{"formula": "H in Cu containing 1000 ppm Ti at 455 °C", "xc": "PBE with harmonic transition-state theory and trapping", "log₁₀ of the apparent diffusion constant in m²·s⁻¹": -8.838, "log₁₀ of the gas permeability in mol/(m·s·Pa^(1/2))": -12.50}